{"compound": "bare Cu(110) slab", "system": "MoCl5 adsorbed on a full inhibitor layer of butanethiol (bound by BuSH → C4H9S* + ½ H2; 5.6 per nm²), less one molecule per cell,, 1.08 nm² cell", "method": "r²SCAN+rVV10", "remark": "not checked against measurements; it binds more strongly between the inhibitors; the adsorbed precursor is ionized, so this holds only at about one per cell", "adsorption energy of the intact molecule, negative when bound [eV]": -1.62}
{"compound": "fluorine-functionalized amorphous HfO2 at a coverage of 6.7 F/nm²", "system": "MoO2Cl2 adsorbed on a full inhibitor layer of butanethiol (bound by BuSH + F* → C4H9S* + HF; 4.2 per nm²), less one molecule per cell,, 1.19 nm² cell", "method": "optB88-vdW//r²SCAN+rVV10", "remark": "not checked against measurements; one patch of a glass that a learned potential made; the slab has a lower form", "adsorption energy of the intact molecule, negative when bound [eV]": -1.09}